Calculated properties

orthorhombic Mn2RuPtAs2 (Pmn21), fixed Mn2RuPtP2 cell
functional: optB88-vdW
net moment: 0.99 μB per atom

In2Ga3As5 (R3m), +1% biaxial strain in the (0001) plane
functional: r2SCAN
theoretical band gap: 0.20 eV
experiment: Ga0.6In0.4As (alloy, F-43m): band gap = 0.9 eV (polycrystal, direct, n-type, extrapolated to 0 K, optical absorption)